LDA+U run on TiHf2Pb3O9 (P3m1), neutral Ti-on-Pb antisite (site 1 of 3), 30-atom supercell finished: cell spin magnetic moment = 2 μB, maximum site-projected spin moment = 1.140 μB
SCAN+rVV10 run on Zn5Ni2La, (010) film, thickness: approx. 7 Å, indexing: ordered cell, substitution: Mg for outermost Zn finished: density of electronic states g(E) within roughly 0.2 eV on either side of the Fermi level = 0.586 states/eV per atom
r²SCAN run on ordered Cd0.5Zn0.5Se0.5Te0.5 (I212121), neutral missing Zn atom, supercell size: 32 atoms, reference: pure elements finished: ΔEf = 3.0 eV
HSE06+D3(BJ) run on ordered Hf0.5Zr0.5VSe4 (C2/m), sheet, 1-layer finished: theoretical electronic band gap = 0.0 eV